Simulation summary

We ran r2SCAN+rVV10 on one triplet O2 molecule in C96H54 model of a-C:H at 36 at% H (remark: not checked against measurements; the glass is a bond-switching model; the search can miss sites where the gas takes an electron or reacts; in some cells a lower path may be missing, or another electronic state may be lower, or the top is approximate, as no saddle converged) and found that its barrier to permeation (highest point of the easiest path through the glass, relative to the free gas, median over 5 cells) is 1.27 eV, its barrier to permeation with zero-point energy (highest point of the easiest path through the glass, relative to the free gas, median over 5 cells) is 1.32 eV, its barrier to diffusion (highest point of the easiest path through the glass, relative to the lowest site, median over 5 cells) is 1.33 eV and its barrier to diffusion with zero-point energy (highest point of the easiest path through the glass, relative to the lowest site, median over 5 cells) is 1.34 eV. We ran RPBE//rev-vdW-DF2 on the reaction NH* → H* + N* on Si-terminated TiSi(210) (axes b < c < a) (remark: not checked against measurements) and found that its reaction energy (each species adsorbed separately) is 0.41 eV. We ran RPBE//rev-vdW-DF2 on the reaction 49/3 CuAl2(s) + Cu(hfac)(vtms)(g) → 2/3 Al2O3(s) + 3 Al4C3(s) + 2 AlF3(s) + 52/3 CuAl(s) + SiC(s) + 13/2 H2(g) (hfac: hexafluoroacetylacetonate, vtms: vinyltrimethylsilane, SiC5H12) (remark: this method missed its lab check, putting depositions too far uphill) and found that its electronic reaction energy is -19.35 eV, its reaction free energy with each gas at 1 bar (200 °C) is -21.95 eV, its reaction free energy with each gas at 1 bar (300 °C) is -22.18 eV and its reaction free energy with each gas at 1 bar (400 °C) is -22.41 eV. We ran HSE06 on V_O near the interface of SiO2 on Si0.5Ge0.5(001), Si0.5Ge0.5 lattice-matched in plane to Si (4.5 Å from interface 2 in a-SiO2, coordinated by 2 Si) (remark: one site in one model; one charge is only metastable; not converged with the cell's size; this method missed its lab check) and found that its transition level above valence band of Si0.5Ge0.5 (+2/+1) is -0.39 eV, its transition level below conduction band of Si0.5Ge0.5 (+2/+1) is 1.12 eV, its transition level above valence band of amorphous SiO2 (+2/+1) is 4.02 eV, its transition level below conduction band of amorphous SiO2 (+2/+1) is 3.46 eV, its transition level above valence band of Si0.5Ge0.5 (+2/0) is -1.39 eV and its transition level below conduction band of Si0.5Ge0.5 (+2/0) is 2.13 eV. When the second transition state for Mo–O bond cleavage in MoO2(OH)-OMoO2OH (MoO3 cluster model) by HBr in aqueous solution (3 further explicit waters, etchant at 1 mol/L, its parts already together, a path on which the metal first binds the new group; at this point: Mo-O breaks) is calculated with ωB97M-V/SMD//B3LYP-D4 (remark: the vibrations don't confirm a saddle), the Mo-O Wiberg bond order (bond to the leaving group) is 0.08, the intrinsic atomic orbital charge on the central Mo is 1.72 e and the intrinsic atomic orbital charge on the leaving O is -0.70 e. We ran HSE06 on r2SCAN geometries on a Zn atom (bonded to 4 O; 3.73 Å from the defect) at an O vacancy holding one H (charge -1; as H on metal; the missing O was bonded to 4 In; nearest metals In at 1.9 Å, In at 2.4 Å, In at 2.7 Å, In at 2.9 Å and In at 3.5 Å) in amorphous In-Ga-Zn oxide (In:Ga:Zn = 2:1:1) (remark: such values missed their lab check; a learned potential made the glass; it may ionize in a larger cell; metals trap two of the electrons, and in HSE06 such forms are almost never as stable as charge +1) and found that its quadrupole coupling C_Q of ⁶⁷Zn is 20.8 MHz. We ran HSE06 on a germanium–silicon divacancy (Vac_Ge–Vac_Si) in zinc blende Si0.5Ge0.5 (an ordered alloy, charge +1, spin 1/2, about Cs symmetry, nucleus: Si with 3 Ge at 2.39 to 2.40 Å, with the most spin) (remark: the isotropic part lacks core polarization) and found that its principal ²⁹Si hyperfine value (smallest in size) is -230 MHz, its principal ²⁹Si hyperfine value (middle in size) is -231 MHz and its principal ²⁹Si hyperfine value (largest in size) is -371 MHz. We ran r2SCAN+rVV10 on polar orthorhombic (Pca21) Hf0.5Zr0.5O2 with La on 6.25% of the cation sites and compensating vacancies on 1.56% of the O sites ((001) film at -3% biaxial strain, one quasi-random Hf15Zr15La2O63 cell, single domain, axis 1 the long one and 3 along the polarization as counted from fluorite) and found that its clamped-ion elastic constant C33 is 443 GPa. When a random O atom in amorphous oxide with a metal composition of In:Ga:Zn = 1:1:2 (free of defects) is calculated with LAK with a full core hole on r2SCAN geometries (remark: such values missed their lab check; a learned potential made the glass), the onset of the O K-edge absorption (where the cross-section reaches 0.25 Mb, with 1 eV broadening, calibrated to ZnO's measured peak, mean over the 6 sites where it's bonded to 1 In, 1 Ga and 1 Zn) is 531.89 eV, the onset of the O K-edge absorption (where the cross-section reaches 0.25 Mb, with 1 eV broadening, calibrated to ZnO's measured peak, mean over the 5 sites where it's bonded to 1 In and 3 Zn) is 531.96 eV, the centroid of the O K-edge absorption (over 528 to 548 eV, with 1 eV broadening, calibrated to ZnO's measured peak, mean over 32 sites) is 538.51 eV, the centroid of the O K-edge absorption (over 528 to 548 eV, with 1 eV broadening, calibrated to ZnO's measured peak, lowest of 32 sites) is 537.97 eV, the centroid of the O K-edge absorption (over 528 to 548 eV, with 1 eV broadening, calibrated to ZnO's measured peak, highest of 32 sites) is 538.94 eV and the scatter (1σ) of the centroid of the O K-edge absorption (over 32 sites) is 0.23 eV. When the reaction Ni* + HfCl4(g) → [1 Hf in Ni's place, with 2 Cl adsorbed]* + NiCl2(g) at a top Ni atom (originally bonded to 5 O) on bare NiO(100) (1.38 nm² cell) is calculated with RPBE//r2SCAN+rVV10 (remark: not checked against measurements), the reaction energy of the conversion is -0.82 eV. When the gas-phase ion-pair formation e⁻ + HfCl4(PMe3) → HfCl3(PMe3)⁺ + Cl⁻ + e⁻ is calculated with ωB97M-V//ωB97X-D3(BJ) (remark: not checked against measurements), the thermochemical threshold energy at 0 K is 7.04 eV. We ran LAK on r2SCAN geometries on a Zn atom (bonded to 4 O; 4.00 Å from the defect) at interstitial H (charge +1; as a hydroxyl; nearest metals In at 2.5 Å, In at 2.6 Å, In at 2.7 Å, In at 2.9 Å and In at 3.1 Å) in amorphous oxide with a metal composition of In:Ga:Zn = 10:1:1 (remark: such values missed their lab check; a learned potential made the glass; includes a lasting rearrangement of the glass) and found that its quadrupole coupling C_Q of ⁶⁷Zn is 29.0 MHz. We ran ωB97M-V/C-PCM//B3LYP-D4 on the aqueous cleavage of the B-O bond of B(OH)2-OSi(OH)3 (a cluster model of borosilicate glass) by HF with HCl (3 further explicit waters, etchant at 1 mol/L, its parts already together, associative path) (remark: this method missed its lab check; in ωB97M-V/SMD it lies below a neighboring minimum, so is no barrier from that side) and found that its Gibbs energy of the second transition state relative to the separated reactants (H transfer, 25 °C) is 20.1 kJ/mol. When the reaction Hf(NMe2)4 → HfC8H24N4* (in which the surface's N-Si bond parts; Hf(NMe2)4 = tetrakis(dimethylamido)hafnium) on amorphous Si3N4 with 4.3 NH2 and 4.3 NH per nm² (1.16 nm² cell, gas at 10 Pa) is calculated with transition-state theory on optB88-vdW//r2SCAN+rVV10 (remark: r2SCAN+rVV10 missed its lab check on sticking probabilities; its edge-sharing tetrahedra may be unusually reactive; one patch of a glass that a learned potential made; other bonds change too; the adsorbed molecule has a nearly broken bond; the slab has a lower form; with estimated vibrations), the log10 of the net rate per site in s⁻¹, ignoring competing reactions (150 °C) is -7.1, the log10 of the net rate per site in s⁻¹, ignoring competing reactions (250 °C) is -7.0, the log10 of the net rate per site in s⁻¹, ignoring competing reactions (350 °C) is -6.9 and the log10 of the net rate per site in s⁻¹, ignoring competing reactions (450 °C) is -6.9. When an In atom (with a share of the trapped electrons; neighbours O at 2.07, 2.13, 2.14 and 2.40 Å; nearest metal In at 2.85 Å; 2.9 Å from the defect) at interstitial H (charge -1; as a hydroxyl; nearest metals In at 2.7 Å, In at 2.8 Å, In at 2.9 Å, In at 3.0 Å and In at 3.1 Å) in a-In2O3 is calculated with HSE06 on r2SCAN geometries (remark: such values missed their lab check, which had only other elements; a learned potential made the glass; it may ionize in a larger cell; metals trap two of the electrons, and in HSE06 such forms are almost never as stable as charge +1), the quadrupole coupling C_Q of ¹¹⁵In is 359 MHz and the field-gradient asymmetry η is 0.34. We ran transition-state theory on ωB97M-V//r2SCAN+rVV10 on the reaction [C6H4N3]* + HfCp(NMe2)3 → NMe2* + [C6H4N3]Hf(C5H5)(NMe2)2 (HfCp(NMe2)3 = (cyclopentadienyl)tris(dimethylamido)hafnium) at a full inhibitor layer of benzotriazole (bound by benzotriazole + OH* → C6H4N3* + H2O; 2.1 per nm²) on a-SiO2 with a surface OH coverage of 4.1 per nm² (1.45 nm² periodic slab, gas held at 10 Pa) (remark: not checked against measurements; an unconfirmed saddle; one patch of a glass that a learned potential made; the slab has a lower form; with estimated vibrations) and found that its log10 of the rate constant of the reaction from the adsorbed state in s⁻¹ (250 °C) is -0.5.